Calculated properties

LaNiRhB2C in #119; r2SCAN meta-GGA; D(EF): 0.17 per eV per atom
Ni5AlTe2 in #139; r2SCAN+rVV10; D(EF): 0.36 per eV per atom
Pd6Ag5Au in #65; r2SCAN meta-GGA; D(EF): 0.39 per eV per atom
Zr4Rh3Cu in #47; r2SCAN meta-GGA; D(EF): 0.74 per eV per atom
MoCrPd6 in P4/mmm; r2SCAN meta-GGA; D(EF): 0.41 per eV per atom
K2PaTeO6 in P4mm; r2SCAN meta-GGA; D(EF): 0.14 per eV per atom
Nb2Ni2Pt in #127; r2SCAN meta-GGA; D(EF): 0.70 per eV per atom
Pt3SnBi5 in #10; r2SCAN+rVV10; D(EF): 0.32 per eV per atom
Sr2YGeSe5 in Cmc21; r2SCAN+rVV10; D(EF): 0.045 per eV per atom
AuSb2S2 in #11; r2SCAN+rVV10; D(EF): 0.18 per eV per atom
ScCoCu in #74; r2SCAN meta-GGA; D(EF): 0.48 per eV per atom
Fe2IrAl in F-43m; r2SCAN meta-GGA; D(EF): 0.68 per eV per atom
La2CuZn3 in #25; r2SCAN meta-GGA; D(EF): 0.74 per eV per atom
Zr3AuN in #63; r2SCAN meta-GGA; D(EF): 0.63 per eV per atom
Ca3La2Ag4 in P-3m1; r2SCAN meta-GGA; D(EF): 0.73 per eV per atom
Y5Ir4Zn in P4/mmm; r2SCAN meta-GGA; D(EF): 0.33 per eV per atom
Pd2CuAu3In3 in P-62m; r2SCAN meta-GGA; D(EF): 0.27 per eV per atom
Mg3Pt12Sb in #123; r2SCAN meta-GGA; D(EF): 0.74 per eV per atom
TaV3Ga2 in C2/m; r2SCAN meta-GGA; D(EF): 0.51 per eV per atom
Au5ZnBi in #123; r2SCAN meta-GGA; D(EF): 0.28 per eV per atom
La2Pd2Pt6P in #38; r2SCAN meta-GGA; D(EF): 0.42 per eV per atom
YSc2Ga4 in #71; r2SCAN meta-GGA; D(EF): 0.61 per eV per atom
Sr19Ca in P4/mmm; r2SCAN meta-GGA; D(EF): 0.69 per eV per atom
AgCrTe4 in P2/m; r2SCAN+rVV10; D(EF): 0.29 per eV per atom
YMnTe3 in #11; r2SCAN+rVV10; D(EF): 0.33 per eV per atom
Y6NiGa2 in #189; r2SCAN meta-GGA; D(EF): 0.70 per eV per atom
YRh4In3 in R-3m; r2SCAN meta-GGA; D(EF): 0.43 per eV per atom
LaCu2Ga2 in #129; r2SCAN meta-GGA; D(EF): 0.58 per eV per atom
NiMnSe3 in #148; r2SCAN meta-GGA; D(EF): 0.16 per eV per atom
CaLaPd4 in #216; r2SCAN meta-GGA; D(EF): 0.66 per eV per atom
La2Al2Si in #63; r2SCAN meta-GGA; D(EF): 0.40 per eV per atom
RhAg2Zn3 in #65; r2SCAN meta-GGA; D(EF): 0.27 per eV per atom